Simulation summary

r²SCAN predicts that As_N (site 3 of 3) in Mg3MoN4 in Pmn21, #31 (1-in-16 replacement) has an a of 6.838 Å, a unit-cell parameter b of 5.911 Å, a lattice parameter c of 5.289 Å, a doped-site bond distance d_avg, averaged over the 4 nearest neighbours of 2.452 Å and a volume change per atom of 4.771 %.